First-principles data

[r2SCAN] amorphous InGaZnO4 of low density (5.53 g/cm³), Zn atom (bonded to 3 O; 3.21 Å from the defect) at interstitial H (charge +1; as a hydroxyl; nearest metals Zn at 2.4 Å, Ga at 2.6 Å, Ga at 2.6 Å, In at 3.1 Å and Zn at 3.2 Å) (remark: not checked against measurements; a learned potential made the glass; without the cell's charged background, about 0.2 eV higher per unit of positive charge; with the core hole its sign may differ): initial-state Zn 1s binding energy relative to the average for zinc in the defect-free film = 1.00 eV, initial-state Zn 1s core-level binding energy shift relative to the same atom in the defect-free structure = -0.05 eV